DFT results

With r2SCAN, we obtain for Zr2RhPd (Pmc21) a Drude plasma energy ħΩ_p of 3.00 eV, a Fermi velocity vF (rms) of 2.91 ×10⁵ m/s, a ρλ of 17.4 ×10⁻¹⁶ Ω m², a minimum unscreened plasma frequency of 2.76 eV, a ħω_p (max) of 3.13 eV and a best-axis ρλ of 15.8 ×10⁻¹⁶ Ω m².
Calculations on ScNiIrAl (F-43m) with r2SCAN yield a first-neighbor distance r(Ni–Al) of 2.65 Å, a first-neighbor distance r(Sc–Ir) of 2.65 Å and a first-neighbor distance r(Sc–Ni) of 2.65 Å.
Calculations on Tm5(BO3)2F9 (C2/c) with r2SCAN yield an average volume of thulium atoms by Bader partitioning of 11.4 Å³, an average volume of boron atoms by Bader partitioning of 1.3 Å³, an average volume of oxygen atoms by Bader partitioning of 11.9 Å³ and an average volume of fluorine atoms by Bader partitioning of 12.0 Å³.
With r2SCAN, we obtain for Sr5Mg18Si13 (P-62m) (remark: metallic, and in good metals electrons carry most of the heat) a bulk modulus divided by modulus of rigidity of 1.32, a longitudinal elastic wave velocity (vl) of 6.53 km s⁻¹, a sound velocity vT (shear mode) of 4.01 km s⁻¹, an average sound velocity of 4.42 km s⁻¹, a Debye temperature (ΘD) of 471 K and an amorphous limit of the lattice thermal conductivity of 1.0 W m⁻¹ K⁻¹.
Calculations on Ag6AuSn (P-6m2) with r2SCAN yield an Ag 4d orbital occupancy per atom of 9.9, a band center ε_4d − EF of occupied Ag states of -4.93 eV, an Au 5d orbital occupancy per atom of 9.8, a band center ε_5d − EF of occupied Au states of -4.23 eV, a Sn 5s orbital occupancy per atom of 1.6 and a band center ε_5s − EF of occupied Sn states of -7.61 eV.
Calculations on ordered Ba0.5Sr0.5Au2 (Immm) with r2SCAN yield a reflectance at 450 nm of 37 %, a reflectance at 550 nm of 47 %, a reflectance at 633 nm of 43 % and a reflectance at 650 nm of 42 %.
Calculations on SrNiZrS3 (Cmcm) with r2SCAN yield an ε2 at 3 eV excluding the intraband (Drude) term of 4.6 and an ε2 at 5 eV excluding the intraband (Drude) term of 6.0.
With r2SCAN+rVV10, we obtain for RbK2PaI8 (P2/m) an energy above the convex hull of 66 meV/atom, an energy of cohesion of 3.07 eV atom⁻¹, a mass density of 4.18 g cm⁻³ and a ΔHf (incl. SOC) of -1.309 eV atom⁻¹.
With r2SCAN+rVV10, we obtain for SrAg2SnSe2S2 (C2) a b-axis hole effective mass of 0.30 m0, a hole effective mass along [001] of 0.31 m0 and a mh* (⊥ bc plane) of 0.95 m0.
Calculations on Y3C2 (R-3c) with r2SCAN yield a magnetic moment of 0.16 μ_B/atom.
Calculations on BaCu2Ga (Pmmn) with r2SCAN yield a first-neighbor distance r(Cu–Ga) of 2.49 Å and a first-neighbor distance r(Ba–Cu) of 3.16 Å.
Calculations on RbPbYTe3 (P21/m) with r2SCAN+rVV10 yield an energy above the convex hull of 83 meV/atom, an energy of cohesion of 3.82 eV atom⁻¹, a mass density of 5.43 g cm⁻³ and a ΔHf (incl. SOC) of -1.167 eV atom⁻¹.